DFT results

DFT (PBEsol) predicts that polar orthorhombic (Pca21) ZrO2 with Sr on 3.12% of the cation sites and compensating vacancies on 1.56% of the O sites ((001) film at -1% biaxial strain, one quasi-random Zr31SrO63 cell, uniform polarization reversal through the tetragonal structure) (remark: not checked against measurements) has a polarization switching barrier of 38.0 meV per formula unit, a relative energy of the reversed state (initial state = 0, dopants not redistributed) of 25.6 meV per formula unit and a ½ΔP on switching, c-axis component of 51.7 μC/cm2.
HSE06 on r2SCAN geometries predicts that a Ga atom (bonded to 5 O; to 6 O without the defect; 2.34 Å from the defect) at an O vacancy holding one H (charge -1; as H on metal; the missing O was bonded to 2 In and 2 Ga; nearest metals In at 2.0 Å, In at 2.3 Å, Ga at 2.3 Å, Ga at 2.3 Å and In at 2.9 Å) in amorphous phase of In-Ga-Zn-O with 3:2:1 cation stoichiometry (remark: such values missed their lab check; a learned potential made the glass; it may ionize in a larger cell; metals trap two of the electrons, and in HSE06 such forms are almost never as stable as charge +1) has a quadrupole interaction constant C_Q of the ⁷¹Ga nucleus of -8.9 MHz.